DFT results

r2SCAN+rVV10 gives PdLi2F6 (P-31m, No. 162) a bulk modulus of 28 GPa. r2SCAN+D4 gives VBrOF6 (P-1) a formation energy of -2.02 eV per atom. r2SCAN gives MnLiTe2 (Cm, No. 8) a largest atomic moment of 4.25 μB, a magnetisation of 0.00 T, a size of the spin polarisation at Fermi level of 0.0 % and a lead of parallel spins over the best other order of -42 meV per magnetic atom. r2SCAN gives WVTi2C4 (I4/mmm, No. 139) a density of 7.99 g/cm³, a cohesive energy of 7.19 eV/atom and a states at Fermi level of 0.41 per eV per atom. r2SCAN predicts that La2Pa4O13 (C2/m) has a volume of 13.1 Å³ per atom. r2SCAN predicts that AuGdLa (Amm2, No. 38) has a formation energy of -0.59 eV per atom. r2SCAN predicts that Pd2In (Pnma) has a density of 10.98 g/cm³, an energy above competing phases of -10 meV/atom, a cohesive energy of 4.10 eV/atom and a states at Fermi level of 0.40 per eV per atom. r2SCAN+rVV10 with independent particles and HSE06's gap, where absorption reaches 1 per μm gives BiTlSe2 (R-3m, No. 166) (gap: HSE06, wavelength: 589, thickness: 500) a photon energy at which absorption reaches 1 per μm of 0.99 eV.